DFT results

crystal, system, theory, remark, result
CO adspecies on the Al termination of Ni2Al3(10-11), -, r2SCAN+rVV10//rev-vdW-DF2, the same calculation in rev-vdW-DF2 missed its lab check, "chemisorption or physisorption energy (negative if bound) -1.64 eV; reaction energy to form it from the gases CH4, H2O and H2 1.44 eV"
atomic H adsorbed on Al/Co-terminated CoAl(110) precovered with 4.4 AlCl per nm², slab cell with a surface area of 0.91 nm², rev-vdW-DF2, -, "net Bader charge of the adsorbate -0.38 e; work function change upon adsorption, ΔΦ -0.05 eV; harmonic ν_max of the adsorbate 1233 cm⁻¹"